Task: estimate the PBEsol result for randomly placed Hf atoms on Rh sites in Rh (Fm-3m) (12.0 per 100 lattice sites).
Answer: shortest distance from Hf to the nearest Hf 2.83 Å, shortest distance from Hf to the nearest Rh 2.54 Å and shortest distance from Rh to the nearest Rh 2.59 Å